DFT results

DFT (PBEsol) gives BaCeCo2O6 in P4/mmm (at 6 GPa) a density of states within about 0.2 eV of the Fermi level of 0.771 states/eV per atom, a spin polarisation near the Fermi level of -62.17 % and a largest spin moment on one atom of 0.863 μB.